HSE06+BSE run on tetragonal BeS in P4/nmm finished: refractive index at λ = 589 nm from the Bethe–Salpeter equation = 2.350
PBEsol run on tetragonal InAuAg2 in P4/mmm finished: DOS within ~0.4 eV of EF = 0.295 states/eV per atom, highest phonon frequency at q = 0 for the cell used in the calculation = 164.6 cm-1
PBEsol+DMFT run on tetragonal CuWNi2 in P4/mmm finished: largest long-lived d-shell local moment in the paramagnetic state = 0.053 μB, max. d-shell μ_inst = 1.022 μB, QP mass enhancement = 1.254
LDA run on triclinic Al2MnS2Se2 in P1 finished: net magnetic moment μ = 0.71 μB/atom
r²SCAN run on monoclinic ordered Sn0.25Si0.125Ge0.625 in Cm finished: highest phonon frequency at q = 0 for the cell used in the calculation = 378.5 cm-1, alloy formation enthalpy from the Cm parent compounds SnSi3 and SnGe3 = -2.583 meV atom⁻¹
r²SCAN run on orthorhombic LaCa2Se3 in Immm finished: enthalpy of formation = -2.25 eV per atom
r²SCAN run on ZrCu2Ga in Fm-3m, -2.25% uniaxial strain along [111] finished: calculated VBM–CBM gap = 0.00 eV
BEEF-vdW run on Heusler GaCo2Hf (remark: without LO-TO splitting) finished: highest optical phonon frequency at Γ = 210 cm-1
PBEsol run on orthorhombic ZnBeSeTe in Pmm2, +2.4% axial strain in the [001] direction finished: frequency of the lowest Γ-point optical mode (negative values denote imaginary frequencies) = 78.09 cm-1, orientation-averaged phonon thermal conductivity at 300 K = 18.62 W m⁻¹ K⁻¹, mean phonon thermal conductivity κph at 300 K, excluding phonon-isotope scattering = 20.19 W m⁻¹ K⁻¹
HSE06 run on orthorhombic Ba4P2S in Cmce finished: crystallographic density Dx = 3.962 g/cc, mean nearest-neighbor separation = 3.045 Å, lattice parameter a = 7.850 Å, b-axis length = 16.71 Å, c-axis length = 8.224 Å, avg. distance from S to its 6 NNs = 3.049 Å
PET-OMat-S (machine-learned potential) run on tetragonal CoMo2 in I4/mcm finished: Voigt–Reuss–Hill shear modulus = 92.57 GPa, Hill Young's modulus EH = 246.4 GPa, elastic modulus C11 = 351.6 GPa, elastic modulus C12 = 201.3 GPa, elastic modulus C13 = 177.5 GPa, elastic modulus C33 = 369.2 GPa
SevenNet-l3i5 (machine-learned potential) run on tetragonal SnAg2Mg in P4/mmm finished: frequency of the lowest Γ-point optical mode (negative values denote imaginary frequencies) = 36.57 cm-1
HISS run on tetragonal Al4Au5Hf in P4/mmm finished: DOS within ~0.2 eV of EF = 0.322 states/eV per atom
WC run on orthorhombic CdCaSrAsP in Cmc21 (remark: doubtful: it includes the strain energy of another functional's geometry) finished: enthalpy of formation = -0.98 eV per atom
rVV10 run on monoclinic CaOBr in C2/m (remark: doubtful) finished: electron effective mass m* = 1.27 m₀
PBEsol run on tetragonal InCu2Au in I-4m2 finished: frequency of the lowest Γ-point optical mode (negative values denote imaginary frequencies) = 85.61 cm-1
r2SCAN+D3(BJ) run on rhombohedral BeNa4As2 in R-3m (remark: doubtful: it includes the strain energy of another functional's geometry) finished: enthalpy of formation = -0.52 eV per atom
HSE06 run on rhombohedral AlGa3B3N7 in R3m, pressurized to 12 GPa finished: calculated VBM–CBM gap = 3.97 eV
r2SCAN+D3(BJ) run on monoclinic VNbMgO2F8 in Cm, +3.6% strain along [100], no Poisson relaxation finished: E(ε) − E(0) = 3.149 meV atom⁻¹, σ (uniaxial, tension positive) = 1.860 GPa
MACE-MPA-0+D3(BJ) (machine-learned potential) run on 2H-WSe2 in P63/mmc, +1.8% shear, axes [11-20] and [0001] finished: E(ε) − E(0) = 0.369 meV atom⁻¹, shear stress τ = 0.317 GPa
WC run on gray tin (Sn), +1.6% strain along [001], no Poisson relaxation finished: DOS within ~0.2 eV of EF = 0.090 states/eV per atom
optPBE-vdW run on tetragonal Pd2PtMg in P4/mmm finished: θD^el = 275.4 K
LDA run on ZnTiF6 in Fm-3m finished: calculated VBM–CBM gap = 4.25 eV
r²SCAN run on hexagonal Pt2Ir3La in P6/mmm, in the LaIr3Ni2 lattice finished: product of resistivity and electron mean free path along the c direction = 9.127 10⁻¹⁶ Ω m²